First-principles data

| compound | symmetry | case | method | density of states within about 0.2 eV of the Fermi level [states/eV per atom] | spin polarisation near the Fermi level [%] | largest spin moment on one atom [μB] |
|---|---|---|---|---|---|---|
| tetragonal HfVO₄ | P4/mmm | at a pressure of 6 GPa | GGA-PBEsol | 0.344 | 100 | 1.070 |